{"formula": "Pb₂NaRbO₃", "sg": "R32", "xc": "DFT (r2SCAN)", "lightest principal electron mass [m₀]": 0.56, "electron effective mass in the heaviest direction [m₀]": 0.65, "electron effective mass for density of states calculations [m₀]": 0.91, "CB to CB+1 separation ΔE at the CBM k-point [eV]": 1.00, "smallest splitting between the lowest and next conduction bands near the conduction band minimum [eV]": 0.58, "effective hole mass mh* along the direction of smallest mass [m₀]": 0.55}